Computed values

Au4 Ba1 La1, film with its surfaces parallel to the (112̄0) planes, ≈7-Å-thick layer, indices in the ordered crystal's lattice basis by DFT-HSE06 (remark: doubtful) => near-Fermi-level density of states (DOS, window half-width ≈ 0.2 eV) 0.382 states/eV per atom
K3BiO4 (space group P-1), (100) surface, 12.1 Å film by DFT-HSE06 => computed lowest direct bandgap 2.822 eV
Lu2O2Se (space group P63/mmc) by DFT-r2SCAN => computed lowest direct bandgap 2.462 eV
tetragonal Ga1 Ir1 Zr4 (space group #124), neutral Ga-site vacancy (V_Ga), 24 atoms/cell by DFT-HSE06 => near-Fermi-level density of states (DOS, window half-width ≈ 0.4 eV) 0.945 states/eV per atom